Calculated properties

Sn₅Ge₃Si₄ (P3m1, no. 156) / HSE12s / computed energy gap between occupied and unoccupied states 0.000 eV